Computed values

According to r2SCAN, Cd₆RhO₈ (space group No. 225) has a V_zz at the Cd nucleus of 5.51 ×10²¹ V/m², an asymmetry parameter of the electric field gradient at Cd of 0.48, a V_zz at the Rh nucleus of -15.7 ×10²¹ V/m² and an asymmetry parameter of the electric field gradient at Rh of 0.00.

According to r2SCAN, Co₃B (space group No. 63) has a plasma frequency of 5.15 eV, a root-mean-square Fermi velocity of 3.39 ×10⁵ m/s, a ρ·λ of 8.06 ×10⁻¹⁶ Ω m², a minimum plasma frequency of 4.47 eV, a largest principal value of ω_p of 5.86 eV and a resistivity scaling figure of merit ρλ for the best axis of 5.21 ×10⁻¹⁶ Ω m².

According to r²SCAN shifted to the HSE06 gap, Li₃CmSe₃ (space group No. 148) has an ordinary index n_o at 589 nm (E ⊥ c) of 2.31 and a refractive index along the c axis at 589 nm of 2.32.

At the r²SCAN+rVV10 level, C14H10Cl4 (space group P21) shows an average electron effective mass of 5.10 mₑ.

According to r2SCAN, Yb₃Cu₄Si₄ (space group No. 71) has a V_zz at the Cu nucleus of -2.02 ×10²¹ V/m², an asymmetry parameter of the electric field gradient at Cu of 0.68, an absolute value of the nuclear quadrupole coupling constant of copper of 10.8 MHz and a highest Cu NQR frequency of 5.78 MHz.

At the r2SCAN level, FeSi-type ZrSb shows a real part ε_1 of the complex permittivity for 633 nm light of 7.2 and an ε″(633 nm) of 18.

According to r2SCAN, La₃Rh₄Bi₂Sb₂ (space group No. 164) has an unscreened free-electron (Drude) plasma energy of 2.91 eV, a smallest principal Drude plasma energy ħω_p of 1.71 eV, an energy of the lowest plasmon mode of 12.69 eV, an α_s (opaque sample) of 48 %, a visible transmittance T_vis at a film thickness of 10 nm of 25 % and a spectral width of the indefinite-permittivity range of 0.00 eV.

At the r2SCAN level, Y₃Pd₅ (space group No. 63) shows an electron occupation of the 4d subshell per yttrium atom of 1.9, an yttrium 4d band centre (filled states only, Fermi level at zero) of -2.73 eV, an electron occupation of the 4d subshell per palladium atom of 9.3 and a palladium 4d band centre (filled states only, Fermi level at zero) of -3.29 eV.

According to r²SCAN+rVV10, Ba₂Pd₆BiSb (space group No. 12) has a spectral width of the indefinite-permittivity range of 0.00 eV and an average interband dielectric loss factor ε″ over the 800–2500 nm band of 23.

At the r2SCAN level, NbMnFeGe (space group No. 216) shows a DOS at the Fermi level of 0.38 per eV per atom.

According to r²SCAN+rVV10, MnZrTe₄ (space group No. 10) has a V/N of 29.0 Å^3/atom.

At the r2SCAN level, Ag₃Au₇Al₂ (space group No. 2) shows a worst-axis resistivity scaling figure of merit ρ_0 × λ of 17.1 ×10⁻¹⁶ Ω m².

According to r2SCAN, La₂Pt₃GaAl₄ (space group No. 115) has an interband part of Im ε(ω) at a photon energy of 0.5 eV of 79, an interband part of Im ε(ω) at a photon energy of 0.75 eV of 47, an interband part of Im ε(ω) at a photon energy of 1 eV of 28, an interband part of Im ε(ω) at a photon energy of 1.25 eV of 21, an interband part of Im ε(ω) at a photon energy of 1.5 eV of 25 and an interband part of Im ε(ω) at a photon energy of 2 eV of 13.

According to r2SCAN, Mg₂Ir₃Sn₂ (space group No. 166) has an unscreened free-electron (Drude) plasma energy of 4.77 eV, a smallest principal Drude plasma energy ħω_p of 2.69 eV, an energy of the lowest plasmon mode of 18.72 eV, an α_s (opaque sample) of 44 %, a visible transmittance T_vis at a film thickness of 10 nm of 27 % and a spectral width of the indefinite-permittivity range of 0.00 eV.

According to r2SCAN, Zn₂TiO₄ (space group No. 227) has a hull distance of 52 meV per atom, an E_coh of 5.03 eV atom⁻¹ and a crystallographic density D_x of 5.37 g/cm3. Measurements on it find a density of 5.12 g/cm³ (spinel).

According to r2SCAN, Hf₂MnPt (space group No. 123) has a ratio of absorption cross-section to particle volume for a small sphere suspended in water at wavelengths of 400 to 700 nm of 11 μm²/μm³ and a ratio of absorption cross-section to particle volume for a small sphere suspended in water at wavelengths of 700 to 1350 nm of 5.6 μm²/μm³.